* CaNiIn<sub>4</sub> (Cmcm): r²SCAN + SOC + Boltzmann transport (remark: the same calculation in r2SCAN missed its lab check) phonon-limited electrical resistivity along a at 295 K 9.85 μΩ-cm, electrical resistivity due to phonon scattering at 295 K, current along b 21.8 μΩ-cm, electron-phonon resistivity at 295 K along [001] 16.0 μΩ-cm, direction-averaged phonon-limited resistivity at 295 K 14.3 μΩ-cm
* D1a WNi<sub>4</sub>: r²SCAN + SOC + Boltzmann transport (remark: the same calculation in r2SCAN missed its lab check) phonon-limited electrical resistivity along a at 295 K 36.7 μΩ-cm, electron-phonon resistivity at 295 K along [001] 19.3 μΩ-cm, direction-averaged phonon-limited resistivity at 295 K 28.2 μΩ-cm